Compound; Space group; Theory; Density of states at the Fermi level [states/eV per atom]
Ir2Pb2Tl; P-3m1, no. 164; DFT-PBEsol; 0.322
Ge3Ni4Si; R3, no. 146; r2SCAN+rVV10; 0.297